Computed values

Q: What does PBEsol give for TaNbC2 (space group P-3m1) (remark: doubtful)?
A: The DOS within ~0.2 eV of EF is 0.492 states/eV per atom.